First-principles data

Crystal; Symmetry; Case; Functional; Remark; Result
Tb2OBr3; #12; -; r²SCAN+rVV10; -; average volume per atom 25.2 Å3/atom
Ba3Zn2Ga4; Cmmm; spin-orbit: if heavy; linear response in r²SCAN; -; electron-phonon coupling constant λ 0.62
gallium nitride; -; temperature: 500; Boltzmann equation in r²SCAN; -; "average lattice thermal conductivity at 500 K from the Boltzmann transport equation with r2SCAN 125.62 W/m-K; lowest directional κ_L at 500 K (r2SCAN, phonon BTE) 125.42 W/m-K; highest-to-lowest directional ratio of lattice thermal conductivity κ_l at 500 K obtained by solving the BTE with r2SCAN force constants 1.00; average phonon broadening relative to mode frequency at 500 K from the BTE with the r2SCAN functional 0.35 %; fraction of the phonon thermal conductivity carried by interband tunneling at 500 K (r2SCAN BTE) 0.06 %"
alpha-TiNI; Pmmn; -; rev-vdW-DF2; -; magnetic moment 0.00 Bohr magnetons per atom
BaCdS2 (10-11); #166; -; r²SCAN+rVV10; -; surface energy per unit area 0.59 J m-2
In2TiS5; #12; -; r²SCAN+rVV10; -; "ρ 4.13 g/cc; energy relative to the most stable decomposition products 75 meV atom⁻¹; cohesion energy 4.17 eV atom⁻¹"
MgBe4Se5; #82; temperature: 300; r2SCAN; -; c-axis lattice thermal conductivity at 300 K from the Boltzmann transport equation with r2SCAN 28.44 W/m-K
ThVO4Br; #2; -; r²SCAN+rVV10; -; magnetic moment 0.00 Bohr magnetons per atom
RaLa2ZnTe5; #140; temperature: 900, bands: hse06, carriers: electrons, doping: 19; strained cells' stresses (r²SCAN); -; AMSET input longitudinal modulus 69 GPa
CdI2-type silicon disulfide; -; -; HSE06 with spin-orbit coupling; -; "ΔE_g (smallest vertical gap minus band gap, HSE06 with SOC) 0.63 eV; E_g(HSE06) − E_g(HSE06+SOC) 0.00 eV"
Cs3GeTe3; #15; -; r²SCAN+rVV10; -; "modulus of rigidity 8 GPa; elastic modulus 21 GPa"
BeTi(BO3)2; R-3; -; r2SCAN; -; magnetic moment 0.00 Bohr magnetons per atom
Cu3VS4; #215; temperature: 300, grain: 50; Boltzmann equation in PET-MAD, on a structure that the potential relaxed and DFT didn't; -; orientationally averaged lattice thermal conductivity κ_lat with grain-boundary scattering (d = 50 nm, T = 300 K, ML potential, BTE) 2.41 W/m-K
Cs3Ba2W2O8(AsO4); #2; -; r²SCAN0; -; heat of formation -2.44 eV atom⁻¹
Cs6Cd6Te11; #1; non-spin-polarized; r²SCAN+rVV10; -; average volume per atom 40.4 Å3/atom
ordered Mg0.5Cd0.5P4; #20; -; r²SCAN+rVV10; -; magnetic moment 0.00 Bohr magnetons per atom
PdIBr; #82; -; r2SCAN; -; average volume per atom 30.7 Å3/atom
InSbO4; Cmmm; -; r²SCAN+rVV10; -; magnetic moment 0.00 Bohr magnetons per atom
MnNi2Ge3 (010); #62; -; r2SCAN; -; work function Φ 4.79 eV
TlLa2VMo2O12; P-1; -; r2SCAN; -; "modulus of rigidity 24 GPa; elastic modulus 64 GPa"
Ti2PoO6; #60; -; r²SCANh; -; static dielectric constant ε_0 120.3
Nd2SbO; #129; -; r2SCAN; -; heat of formation -2.26 eV atom⁻¹
Sr2AuTe; #166; -; r²SCAN+rVV10; -; max. eigenvalue of the ω_p tensor 2.81 eV
MgMnB2O5; #2; -; Boltzmann equation in the hybrid HSE06; without scattering by spins; "κ_L,max/κ_L,min at 300 K (HSE06, BTE) 1.58; κ_L along the lowest-κ direction at 300 K (HSE06, BTE) 3.64 W/m-K; orientationally averaged κ_ph at T = 300 K from the BTE with HSE06 force constants 4.65 W/m-K; average lattice thermal conductivity at 300 K for a grain size of 20 nm (HSE06) 2.5 W/m-K"